DFT results

Task: estimate the r2SCAN meta-GGA result for Zr<sub>2</sub>CO (P4/mmm).
Answer: lattice parameter along the a axis 3.286 Å, c lattice constant 4.630 Å, theoretical density 6.991 g/cm3 and average distance from each atom to its closest neighbor 2.315 Å

Task: estimate the B1WC result for K2CuAs (Cmcm).
Answer: theoretical VBM–CBM gap 2.0 eV

Task: estimate the rev-vdW-DF2 result for SnPbS4 (P3m1) (1 + 1 superlattice).
Answer: highest zone-center phonon frequency of the computed cell 316.5 cm⁻¹

Q: What does LDA (VWN) give for Hf<sub>2</sub>PtPd (Cmmm)?
A: The density of states N(E) averaged over approximately E<sub>F</sub> ± 0.2 eV is 0.901 states/eV per atom and the average band velocity magnitude at E<sub>F</sub> is 5.259 10⁵ m/s.

Q: What does r2SCAN meta-GGA give for MgCdGa<sub>4</sub>O<sub>8</sub> (F-43m)?
A: The volume per atom is 11 Å^3/atom.

Q: What does DFT-LDA give for CrNi5 (Cmmm)?
A: The total magnetic moment per atom is 0.2 μ_B/atom.

Task: estimate the HISS result for SiSn (P3m1) (+2.4% biaxial strain in the (10-10) plane).
Answer: theoretical VBM–CBM gap 0.0 eV

Q: What does GGA-PBEsol give for FeNiSi<sub>8</sub> (Cmmm)?
A: The E<sub>form</sub> is -0.2 eV per atom.